ordered SnSSe0.5Te0.5 (P3m1), -1% isotropic strain within the (0001) plane; PBE+D3; theoretical energy gap: 0.00 eV